Calculated properties

compound, space group, case, functional, volume [Å³/atom]
iridium cobalt nickel silicide IrCo2Ni2Si10, "R3m, rhombohedral", -, MACE-MPA-0 (machine-learned potential), 13.6
LiS8, Cm, at 1.5 GPa, PET-OMAD-S (machine-learned potential), 19.9
C2H6Hg, "P2_1/c, monoclinic", pressurized to 2 GPa, rVV10, 9.3
ordered Hf0.2Ti0.8S2, "P-3m1, trigonal", biaxially strained by -3% in the (0001) plane, rev-vdW-DF2, 18.6